{"compound": "barium gold nitride (Ba2AuN)", "space_group": "R3m, no. 160", "method": "r²SCAN", "remark": "doubtful", "hole mass (harmonic mean over directions) [m_e]": 1.199}
{"compound": "indium tantalum fluoride (InTaF6)", "space_group": "R-3, no. 148", "method": "GGA-PBEsol", "remark": "doubtful", "hole mass (harmonic mean over directions) [m_e]": 1.060}
{"compound": "In2ZrF6", "space_group": "C2/m", "method": "GGA-PBEsol", "hole mass (harmonic mean over directions) [m_e]": 0.893, "shear modulus (Hill average) [GPa]": 7.35, "Young's modulus (Hill average) [GPa]": 18.87, "Poisson's ratio (Hill average)": 0.283, "longitudinal speed of sound in a polycrystal [km/s]": 2.405}
{"compound": "N1 O5 V1", "space_group": "P4/nmm, no. 129", "method": "PBEsol+U+D3(BJ)-ATM", "hole mass (harmonic mean over directions) [m_e]": 2.009, "shear modulus (Hill average) [GPa]": 45.17, "Young's modulus (Hill average) [GPa]": 114.8, "elastic constant C11 [GPa]": 308.4, "elastic constant C12 [GPa]": 141.3}
{"compound": "Na4GaI5", "space_group": "C2/m", "method": "GGA-PBEsol", "hole mass (harmonic mean over directions) [m_e]": 0.999, "shear modulus (Hill average) [GPa]": 8.96, "Young's modulus (Hill average) [GPa]": 23.03, "Poisson's ratio (Hill average)": 0.284, "longitudinal speed of sound in a polycrystal [km/s]": 2.729, "transverse speed of sound in a polycrystal [km/s]": 1.498}
{"compound": "As2 Ga6 In1 P5", "space_group": "R3m, no. 160", "method": "rMS-RPBEl", "hole mass (harmonic mean over directions) [m_e]": 0.254}
{"compound": "ordered Na0.5Li0.5SrCl3", "space_group": "R3, no. 146", "method": "GGA-PBEsol", "hole mass (harmonic mean over directions) [m_e]": 1.450, "shear modulus (Hill average) [GPa]": 9.43, "Young's modulus (Hill average) [GPa]": 24.67, "elastic constant C11 [GPa]": 36.69, "elastic constant C12 [GPa]": 19.69}
{"compound": "InGaAlN3", "space_group": "P3m1", "method": "mBJ", "remark": "doubtful", "hole mass (harmonic mean over directions) [m_e]": 0.633}
{"compound": "Pb2BiNbO6", "space_group": "C2/m", "method": "r²SCAN+rVV10", "hole mass (harmonic mean over directions) [m_e]": 0.485}
{"compound": "Pb6SeTe5", "space_group": "C2/m", "method": "r²SCAN", "remark": "doubtful", "hole mass (harmonic mean over directions) [m_e]": 0.127}
{"compound": "LiCdP", "space_group": "P63mc", "method": "optPBE-vdW", "hole mass (harmonic mean over directions) [m_e]": 0.114}
{"compound": "lanthanum silver fluoride (LaAg5F8)", "space_group": "I-4m2, no. 119", "method": "r²SCAN", "remark": "doubtful", "hole mass (harmonic mean over directions) [m_e]": 3.990}
{"compound": "Br2 I1 Na1", "space_group": "P63/mmc, no. 194", "method": "r²SCAN", "hole mass (harmonic mean over directions) [m_e]": 1.454}
{"compound": "I1 Te1 Y1", "space_group": "Pmmn, no. 59", "method": "r²SCAN+D3(BJ)", "remark": "doubtful", "hole mass (harmonic mean over directions) [m_e]": 0.464}
{"compound": "indium titanium fluoride (In2TiF6)", "space_group": "C2/m, no. 12", "method": "r²SCAN", "remark": "doubtful: it relaxed to a cell whose proportions differ from the given one's by over 8%", "hole mass (harmonic mean over directions) [m_e]": 0.720, "shear modulus (Hill average) [GPa]": 5.87, "Young's modulus (Hill average) [GPa]": 15.23, "Poisson's ratio (Hill average)": 0.296, "longitudinal speed of sound in a polycrystal [km/s]": 2.248}
{"compound": "Au2 Cd1 Se2 Si1 Te2", "space_group": "C2, no. 5", "method": "GGA-PBEsol", "hole mass (harmonic mean over directions) [m_e]": 0.194, "shear modulus (Hill average) [GPa]": 12.13, "Young's modulus (Hill average) [GPa]": 32.40, "Poisson's ratio (Hill average)": 0.336, "longitudinal speed of sound in a polycrystal [km/s]": 2.548}
{"compound": "yttrium lutetium copper telluride (YLuCu2Te4)", "space_group": "P2/m, no. 10", "method": "r²SCAN", "hole mass (harmonic mean over directions) [m_e]": 0.336}
{"compound": "ordered Rb0.5K0.5NaSe", "space_group": "P4mm, no. 99", "method": "PBEsol+D3(BJ)-ATM", "hole mass (harmonic mean over directions) [m_e]": 1.104, "shear modulus (Hill average) [GPa]": 12.55, "Young's modulus (Hill average) [GPa]": 32.28, "elastic constant C11 [GPa]": 45.51, "elastic constant C12 [GPa]": 9.58}
{"compound": "Ag1 Au1 Lu2 S6 Sr2", "space_group": "Amm2, no. 38", "method": "MS0", "hole mass (harmonic mean over directions) [m_e]": 0.696}
{"compound": "ordered In0.25Ga0.25Al0.5Sb", "space_group": "P-4m2, no. 115", "method": "r²SCAN", "hole mass (harmonic mean over directions) [m_e]": 0.128, "shear modulus (Hill average) [GPa]": 29.75, "Young's modulus (Hill average) [GPa]": 74.60, "elastic constant C11 [GPa]": 95.39, "elastic constant C12 [GPa]": 19.12}
{"compound": "Na3HF2", "space_group": "Immm", "method": "r²SCAN", "remark": "doubtful", "hole mass (harmonic mean over directions) [m_e]": 3.497}
{"compound": "Cs2PdClBr3", "space_group": "Amm2", "method": "r²SCAN", "remark": "doubtful", "hole mass (harmonic mean over directions) [m_e]": 3.925}
{"compound": "Ge3 S1 Se3 Sn3 Te2", "space_group": "Cm, no. 8", "method": "r²SCAN", "hole mass (harmonic mean over directions) [m_e]": 0.141, "shear modulus (Hill average) [GPa]": 18.50, "Young's modulus (Hill average) [GPa]": 46.21, "highest zone-centre vibration of the computed cell [cm⁻¹]": 243.0, "Poisson's ratio (Hill average)": 0.249, "longitudinal speed of sound in a polycrystal [km/s]": 3.153}
{"compound": "ordered Sn0.1Si0.9", "space_group": "Imm2, no. 44", "method": "r²SCAN", "hole mass (harmonic mean over directions) [m_e]": 0.268, "highest zone-centre vibration of the computed cell [cm⁻¹]": 505.7}
{"compound": "ordered Ba1.5Sr0.5ZnPSb", "space_group": "Pm, no. 6", "method": "GGA-PBEsol", "hole mass (harmonic mean over directions) [m_e]": 0.186, "shear modulus (Hill average) [GPa]": 16.74, "Young's modulus (Hill average) [GPa]": 42.70, "Poisson's ratio (Hill average)": 0.275, "longitudinal speed of sound in a polycrystal [km/s]": 3.320}
{"compound": "K3 Rb3 S1 Se3 Te2", "space_group": "R3, no. 146", "method": "DFT-LDA", "hole mass (harmonic mean over directions) [m_e]": 1.472}
{"compound": "ordered Ga0.5Al0.5BP2", "space_group": "Amm2, no. 38", "method": "TASK", "hole mass (harmonic mean over directions) [m_e]": 0.268}
{"compound": "magnesium gallate", "space_group": "Cmcm, no. 63", "method": "AM05", "remark": "doubtful", "hole mass (harmonic mean over directions) [m_e]": 1.623}
{"compound": "InGa5As6", "space_group": "P31m", "method": "SCAN+rVV10", "hole mass (harmonic mean over directions) [m_e]": 0.089}
{"compound": "F2 Lu1 O6 Sc1 Se2", "space_group": "Pm, no. 6", "method": "r²SCAN", "remark": "doubtful", "hole mass (harmonic mean over directions) [m_e]": 2.093}
{"compound": "Ca2HgZnS4", "space_group": "R3m", "method": "r²SCAN", "hole mass (harmonic mean over directions) [m_e]": 0.451}
{"compound": "SrLu2S2H4", "space_group": "I4/mmm", "method": "r²SCAN", "hole mass (harmonic mean over directions) [m_e]": 0.523}